Crystal, Theory, Remark, Result
ZrAs/AlN (000-1), r²SCAN, -, interfacial energy σ 2.15 J m-2
Fdd2 Sr3P4(010) on Pnma GeSe(100), r²SCAN+rVV10, -, work of separation (WoS) 0.64 J m-2; shortest interfacial contact distance 2.49 Å; interface dipole potential step ΔV -1.29 eV
hexagonal BN (0001) with a delafossite PtCoO2 (0001) overlayer, r²SCAN+rVV10, this method failed a lab check: work of separation, work of separation (WoS) 1.26 J m-2
a-B0.7Sc0.3O0.91N0.39 on a GaN substrate, dielectric-dependent PBE0, a learned potential made the glass, calculated band-gap energy of the gate insulator 6.181 eV
"B3 BeTe (110)/tetragonal Ga2AsP (112) [zincblende (110)] heterojunction, fit 2", r²SCAN+rVV10, not checked against measurements, valence band lineup (BeTe measured from Ga2AsP) 0.05 eV; conduction band lineup (BeTe measured from Ga2AsP) 0.69 eV
cubic ZnSe (100) with a tetragonal Hf3Te2 (001) overlayer, r²SCAN+rVV10, -, shortest interfacial contact distance 3.07 Å; interface dipole potential step ΔV -0.72 eV
Cd(0001) on ZnO(10−10) (wurtzite structure), r²SCAN+rVV10, this method failed a lab check: a work of adhesion's change between two substrates, interfacial cleavage energy 0.96 J m-2; adhesion work (no more than twice the surface energy of the metal) 0.92 J m-2; wetting angle θ 0 degrees
Fm-3m TaC(100) on 6H SiC(10-10), r²SCAN+rVV10 with HSE06 band edges, this method failed a lab check: a barrier's change between two metals on one substrate, n-type Schottky barrier height 1.59 eV; p-type Schottky barrier height 1.32 eV
orthorhombic YF3 (010) with a hexagonal WC (10-10) overlayer, r²SCAN+rVV10, -, shortest interfacial contact distance 2.70 Å; interface dipole potential step ΔV 0.09 eV
ML InSe with a tetragonal LaOCl (001) overlayer, r²SCAN+rVV10, an idealized interface; this method failed its lab check, inverse areal capacitance of the interface with ions free to relax 11.7 m²/F; excess equivalent oxide thickness Δteq with ions relaxed in the field 4.1 Å
cubic InAs (110) with an α-Ge3N4 (10-10) overlayer, r²SCAN+rVV10, -, work of separation (WoS) 1.25 J m-2; shortest interfacial contact distance 1.87 Å; interface dipole potential step ΔV 0.13 eV
L12-ordered CuAu3 (111) with a tetragonal TiAl (101) overlayer, r²SCAN+rVV10, -, work of separation (WoS) 3.50 J m-2; shortest interfacial contact distance 2.68 Å; Φ(TiAl) − Φ(CuAu3) -0.75 eV
"NiSi/Si (111), with segregated Al", r²SCAN with HSE06 band edges, this method failed its lab check, n-type Schottky barrier height 0.62 eV; p-type Schottky barrier height 0.50 eV
tetragonal TeO2 (101) with a tetragonal HfH2 (101) overlayer, r²SCAN+rVV10, -, shortest interfacial contact distance 1.91 Å; interface dipole potential step ΔV -0.26 eV
tetragonal Sn (100) with a hexagonal Zr5Ge3 (10-10) overlayer, r²SCAN+rVV10, -, work of separation (WoS) 2.64 J m-2; shortest interfacial contact distance 2.90 Å; Φ(Zr5Ge3) − Φ(Sn) -0.57 eV
Mo3Ir in contact with a-HfSiO4, r²SCAN with HSE06 band edges, a learned potential made the glass; doubtful, p-type Schottky barrier height 4.484 eV